Simulation summary

DFT (r2SCAN) predicts that Hf1 O8 Ti3 (space group C2/m) has a lattice constant a of 9.285 Å, a lattice constant b of 6.059 Å, a lattice constant c of 4.660 Å, a density of 5.701 g/cm³, a mean distance to the nearest neighbour of 1.966 Å and a β of the conventional cell of 90.40 °.

HSE06+D3 gives Se2 Sn1 (space group R-3m) a lattice constant a of 3.812 Å, a lattice constant c of 19.45 Å, a density of 5.631 g/cm³, a mean distance to the nearest neighbour of 2.698 Å, a shortest distance from Se to its first shell of neighbours of 2.698 Å and a longest distance from Se to its first shell of neighbours of 2.698 Å. When Se2 Sn1 (trigonal, P-3m1) is measured, the density is 6.01 g/cm³.